Computed values

Ta2AlC in P63/mmc, N trapped at a vacancy of C, N next to 6 Ta by DFT (r2SCAN) (remark: not checked against measurements) => vacancy trapping energy of interstitial nitrogen neglecting zero-point energy (positive when trapping is favorable) 0.98 eV, binding energy Eb between the vacancy and the N interstitial (zero-point vibrations included, positive if binding is favourable) 0.99 eV